DFT results

| compound | space group | case | theory | remark | surface energy [J/m²] |
|---|---|---|---|---|---|
| ordered Zr0.6Ti0.4N(001) surface | I4/mmm, #139 | 11.1 Å film | PBEsol | - | 1.32 |
| Rh3Cr(100) surface | I4/mmm, #139 | 5.6 Å film | r2SCAN | doubtful: it includes the strain energy of another functional's geometry | 2.38 |
| Hg3BeS4(100) surface | I-42m, #121 | 11.2 Å film | r²SCAN+D3(BJ) | - | 0.71 |
| CoNbGe(11-20) surface | P63mc, #186 | 6.0 Å film | MACE-MPA-0 (machine-learned potential) | - | 2.18 |
| NbRhAs2 | Pnma | (100) surface, 8.5 Å film | MACE-MPA-0 (machine-learned potential) | - | 1.39 |
| Sn3PtIr2La3(10-10) surface | P-62m, #189 | 13.0 Å film | HSE06 | doubtful: it includes the strain energy of another functional's geometry | 1.13 |
| Ga2Pd4LaCa(11-20) surface | P-6m2, #187 | 10.9 Å film | PET-OMAD-S (machine-learned potential) | - | 1.02 |
| Ba3Na3AsSb2(10-10) surface | P-62m, #189 | 7.2 Å film | PBEsol | - | 0.62 |
| PtNi2Si4 | R-3m | (11-20) surface, 3.7 Å film | PBEsol | - | 1.65 |
| InCuSrSe3(010) surface | P21/m, #11 | 6.1 Å film | r2SCAN | - | 0.59 |
| AlAu8(100) surface | C2/m, #12 | 13.2 Å film | MACE-MPA-0 (machine-learned potential) | - | 0.84 |
| Sn6Au3Pd(001) surface | P21/c, #14 | 4.8 Å film | HSE06 | doubtful: it includes the strain energy of another functional's geometry | 0.49 |